Computed values

[transition-state theory on rev-vdW-DF2//r2SCAN+rVV10] amorphous HfO2 surface bearing 6.7 OH groups per nm², reaction O-H* + HfCl4 → O-HfCl3* + HCl at a full inhibitor layer of butyltrihydroxysilane (bound by Si(nBu)(OH)3 + OH* → SiC4H11O3* + H2O; 4.2 per nm²), supercell area 1.19 nm², p_gas = 10 Pa (remark: not checked against measurements; an unconfirmed saddle; one patch of a glass that a learned potential made; other bonds change too; the reference layer relaxed to a lower form; with estimated vibrations): common logarithm of the net per-site reaction rate in s⁻¹ at 150 °C, competition from other reactions ignored = -10.8, common logarithm of the net per-site reaction rate in s⁻¹ at 250 °C, competition from other reactions ignored = -9.0, common logarithm of the net per-site reaction rate in s⁻¹ at 350 °C, competition from other reactions ignored = -7.7
[rev-vdW-DF2//r2SCAN+rVV10] α-cristobalite SiO2(101) with 4.9 Cl per nm², reaction MoOCl4 → MoOCl3* + Cl* (opening one of the surface's Si-O bonds), 1.63 nm² cell (remark: not checked against measurements): energy of the adsorbed products relative to the separated reactants = 1.57 eV
[transition-state theory on rev-vdW-DF2//r2SCAN+rVV10] AlN(0001), with NH2 on three in four of the top Al atoms and NH3 on the rest, carrying the product of Ru(chd)(CO)3 → Ru(chd)(CO)2* + CO, reaction Ru(chd)(CO)2* + H2 → RuH(CO)2(chd·H)*, supercell area 1.00 nm², p_gas = 10 Pa (remark: not checked against measurements; the polar slab has an unscreened field; the product can fall back, so it assumes a further step that takes 1 s; the surface rearranged as it relaxed): common logarithm of the net per-site reaction rate in s⁻¹ at 150 °C, competition from other reactions ignored = -4.4, common logarithm of the net per-site reaction rate in s⁻¹ at 250 °C, competition from other reactions ignored = -5.6, common logarithm of the net per-site reaction rate in s⁻¹ at 350 °C, competition from other reactions ignored = -6.5, common logarithm of the net per-site reaction rate in s⁻¹ at 450 °C, competition from other reactions ignored = -7.1
[transition-state theory on r2SCAN+rVV10] bare Pt(111), reaction C6H17N2Si* → CH2* + C5H15N2Si* at a full inhibitor layer of bis(dimethylamino)dimethylsilane (bound by SiMe2(NMe2)2 → SiC6H17N2* + ½ H2; 1.2 per nm²), 1.67 nm² cell (remark: this method missed its lab check on layers' densities and losses; faster ways of decomposing weren't searched; the product can fall back, so it assumes a further step that takes 1 s; the products may lie far above their lowest places; with estimated vibrations): common logarithm of the net per-site reaction rate in s⁻¹ at 150 °C, competition from other reactions ignored = -0.9, common logarithm of the net per-site reaction rate in s⁻¹ at 250 °C, competition from other reactions ignored = 1.0, common logarithm of the net per-site reaction rate in s⁻¹ at 350 °C, competition from other reactions ignored = 0.9, common logarithm of the net per-site reaction rate in s⁻¹ at 450 °C, competition from other reactions ignored = 0.7
[rev-vdW-DF2//r2SCAN+rVV10] amorphous InGaZnO4 surface bearing 6.9 OH groups per nm², reaction O-H* + Ru(EtCp)2 → O-Ru(EtCp)* + EtCpH (Ru(EtCp)2 = bis(ethylcyclopentadienyl)ruthenium) at a full inhibitor layer of aniline (bound by aniline + OH* → C6H6N* + H2O; 4.3 per nm²), less one molecule per cell,, 1.16 nm² surface unit cell (remark: not checked against measurements; a spectator ligand has slipped on or left its metal; crowded by its periodic images; from a constrained structure, not a true saddle; one patch of a glass that a learned potential made; the slab has a lower form): barrier height measured from the adsorbed state = 3.52 eV
[HSE06-D3(BJ)//r2SCAN+rVV10] β-Si3N4(0001) with 6.0 OH and 6.0 NH per nm², carrying the product of O-H* + Mo(PhEt)2 → O-Mo(PhEt)(PhEt·H)*, reaction Mo(PhEt)(PhEt·H)* + H2 → Mo(PhEt·H)(H2)* + PhEt (with the co-reactant's H-H bond parted), 1.50 nm² cell (remark: not checked against measurements; the reference surface relaxed to a lower form; the slab has a lower form; the surface rearranged as it relaxed): reaction energy between isolated reactants and isolated products = 0.38 eV
[HSE06-D3(BJ)//r2SCAN+rVV10] amorphous MoO3 with 4.1 × 10¹⁴ OH/cm² (model of Mo native oxide), reaction O-H* + Ru(tmm)(CO)3 → O-Ru(CO)3(tmm·H)* (Ru(tmm)(CO)3 = tricarbonyl(trimethylenemethane)ruthenium) at a full inhibitor layer of pyridine (bound by pyridine → C5H4N* + H*; 2.0 per nm²), 1.46 nm² surface unit cell (remark: not checked against measurements; a structure isn't fully relaxed; its electronic state is in doubt; one patch of a glass that a learned potential made): energy of the adsorbed products relative to the separated reactants = -0.68 eV
[r2SCAN+rVV10] amorphous Al2O3 surface bearing 7.2 OH groups per nm², bis(acetylacetonato)dioxomolybdenum adsorbed on a full inhibitor layer of bis(dimethylamino)dimethylsilane (bound by SiMe2(NMe2)2 + H* → SiC4H12N* + C2H7N; 1.8 per nm²), less one molecule per cell,, 1.11 nm² surface unit cell (remark: not checked against measurements; crowded by its periodic images; one patch of a glass that a learned potential made; the slab has a lower form): adsorption energy for molecular (undissociated) adsorption, negative if favorable = -2.00 eV
[rev-vdW-DF2//r2SCAN+rVV10] (0001) surface of wurtzite CoO bearing 5.7 bridging OH groups per square nanometre, representing cobalt native oxide, reaction [C6H5N]H* + MoO2Cl2 → [C6H5N]MoOCl2(OH)* at a full inhibitor layer of aniline (bound by aniline + OH* → C6H6N* + H2O; 3.6 per nm²), 1.40 nm² surface unit cell (remark: not checked against measurements; an unconfirmed saddle; its electronic state is in doubt; this method nearly closes the oxide's gap): ΔE‡ relative to the separated reactants = 0.53 eV, barrier height measured from the adsorbed state = 2.40 eV
[r2SCAN+rVV10] bare W(110) slab, dimethylbis(methylcyclopentadienyl)hafnium adsorbed on a full inhibitor layer of acetic acid (bound by AcOH → C2H3O2* + ½ H2; 7.4 per nm²), less one molecule per cell,, 1.48 nm² surface unit cell (remark: not checked against measurements; its electronic state is in doubt): adsorption energy for molecular (undissociated) adsorption, negative if favorable = -0.46 eV
[transition-state theory on r2SCAN+rVV10] bare Cu(111) slab, reaction [C4H7O2]* + HfCp(NMe2)3 → NMe2* + [C4H7O2]Hf(C5H5)(NMe2)2* (HfCp(NMe2)3 = (cyclopentadienyl)tris(dimethylamido)hafnium) at a full inhibitor layer of butanoic acid (bound by nPrCOOH → C4H7O2* + ½ H2; 6.1 per nm²), less one molecule per cell,, supercell area 1.48 nm², p_gas = 10 Pa (remark: not checked against measurements; a structure isn't fully relaxed; a surface atom is drawn up, over an unknown barrier; from a constrained structure, not a true saddle; the final products' energy is unknown; with estimated vibrations): common logarithm of the net per-site reaction rate in s⁻¹ at 150 °C, competition from other reactions ignored = -39.6, common logarithm of the net per-site reaction rate in s⁻¹ at 250 °C, competition from other reactions ignored = -32.5, common logarithm of the net per-site reaction rate in s⁻¹ at 350 °C, competition from other reactions ignored = -27.7
[optB88-vdW//r2SCAN+rVV10] bare Mo(110), reaction CH3O3S* → CH3* + O3S* at a full inhibitor layer of methanesulfonic acid (bound by MeSO3H → CH3SO3* + ½ H2; 5.9 per nm²), 1.54 nm² cell (remark: r2SCAN+rVV10 missed its lab check on layers' densities and losses; from a constrained structure, not a true saddle; its electronic state is in doubt; other bonds change too; the path was followed in a higher electronic state; the saddle may be that of another motion): activation barrier = 1.26 eV